With r2SCAN+rVV10, we obtain for one H2 molecule in Si36F8O68 model of FSG (SiOF) containing 7 atom % F (at the bottleneck of one simulation cell, within a ring of 12 Si and 12 O, centered 2.5 Å from the nearest atom of the unperturbed glass, shortest contact H···O 2.39 Å) (remark: the glass is a bond-switching model) a jump length across the barrier of 4.7 Å, a maximum net displacement of a glass atom in the jump over the barrier of 0.1 Å, an E_m of that single hop from its higher-energy site (coarser settings) of 0.08 eV and an energy barrier for that single jump from its lower-energy side at coarser settings of 0.15 eV. With r2SCAN+rVV10, we obtain for one CO molecule in amorphous SiO2 network averaging 1/6 OH group per Si atom (model stoichiometry Si36O75H6) (at the bottleneck of one simulation cell, within a ring of 6 Si and 6 O, centered 1.93 Å from the nearest atom of the unperturbed glass, shortest contact C···O 2.47 Å) (remark: the glass is a bond-switching model) a jump length across the barrier of 5.7 Å, a maximum net displacement of a glass atom in the jump over the barrier of 0.5 Å, an E_m of that single hop from its higher-energy site (coarser settings) of 0.99 eV and an energy barrier for that single jump from its lower-energy side at coarser settings of 1.63 eV. With r2SCAN+rVV10, we obtain for one HCl molecule in borophosphosilicate glass (Si28B6P4O75, B:P:Si = 3:2:14) (bottleneck in one cell, ring of 5 Si + 1 B + 1 P + 7 O, center 2.17 Å from the closest atom of the pristine glass, closest contact d(H–O) = 1.82 Å) (remark: the glass is a bond-switching model; for the intact gas, which may also react with the glass) a jump length across the barrier of 4.4 Å, a maximum net displacement of a glass atom in the jump over the barrier of 0.6 Å, an E_m of that single hop from its higher-energy site (coarser settings) of 0.55 eV and an energy barrier for that single jump from its lower-energy side at coarser settings of 1.21 eV. Calculations on one Xe atom in amorphous Si40O40N18C10H14 cell representing SiOCN with 11 at.% H (bottleneck geometry for a single cell: centre to nearest atom of the empty glass 1.79 Å, ring composition 7 Si, 2 N and 5 O, shortest guest–glass separation Xe···O 2.66 Å) with r2SCAN+rVV10 (remark: the glass is a bond-switching model) yield a jump length across the barrier of 8.9 Å, a maximum net displacement of a glass atom in the jump over the barrier of 0.2 Å, an E_m of that single hop from its higher-energy site (coarser settings) of 5.16 eV and an energy barrier for that single jump from its lower-energy side at coarser settings of 5.17 eV. Calculations on one CO molecule in amorphous SiC:H dielectric whose H atomic fraction is 42% (represented by Si40C44H60) (in the ring of 12 Si and 12 C atoms forming one cell's bottleneck, centred 1.31 Å from the nearest atom of the undisturbed network, closest approach 2.06 Å (C to H)) with r2SCAN+rVV10 (remark: the glass is a bond-switching model; for the intact gas, which may also react with the glass) yield a jump length across the barrier of 4.5 Å, a maximum net displacement of a glass atom in the jump over the barrier of 0.4 Å, an E_m of that single hop from its higher-energy site (coarser settings) of 1.09 eV and an energy barrier for that single jump from its lower-energy side at coarser settings of 1.62 eV. Calculations on one NH3 molecule in organosilicate glass (SiCOH) with two methyl groups to three Si (modelled as Si27C18O45H54) (at one cell's bottleneck, centred 2.18 Å from the nearest atom of the undisturbed glass, closest contact H to H 2.12 Å) with r2SCAN+rVV10 (remark: the glass is a bond-switching model) yield a jump length across the barrier of 2.9 Å, a maximum net displacement of a glass atom in the jump over the barrier of 1.0 Å, an E_m of that single hop from its higher-energy site (coarser settings) of 0.06 eV and an energy barrier for that single jump from its lower-energy side at coarser settings of 0.14 eV. With r2SCAN+rVV10, we obtain for one Ar atom in amorphous phase of Ta2O5 (at the bottleneck of one simulation cell, within a ring of 5 Ta and 5 O, centered 1.9 Å from the nearest atom of the unperturbed glass, shortest contact Ar···O 2.65 Å) (remark: a learned potential made the glass) a jump length across the barrier of 5.6 Å, a maximum net displacement of a glass atom in the jump over the barrier of 0.2 Å, an E_m of that single hop from its higher-energy site (coarser settings) of 1.04 eV and an energy barrier for that single jump from its lower-energy side at coarser settings of 1.51 eV. With r2SCAN+rVV10, we obtain for one CO molecule in SiO2 (amorphous, low density) (in the ring of 10 Si and 10 O atoms forming one cell's bottleneck, centred 2.86 Å from the nearest atom of the undisturbed network, closest approach 2.92 Å (O to O)) (remark: the glass is a bond-switching model) a jump length across the barrier of 3.9 Å, a maximum net displacement of a glass atom in the jump over the barrier of 0.1 Å, an E_m of that single hop from its higher-energy site (coarser settings) of 0.02 eV and an energy barrier for that single jump from its lower-energy side at coarser settings of 0.12 eV.